DFT results

Formula & Case & Method & Remark & Number of broken back bonds per cell \\
\hline
reconstructed, F-bearing fluorinated monoclinic HfO$_{2}$(-111) after substitution of F for O (1.5 O sites per nm², 2 F per site) & 1.31 nm² supercell & r2SCAN+rVV10 & a rebuilt layer, which a real surface needn't reach & 3 \\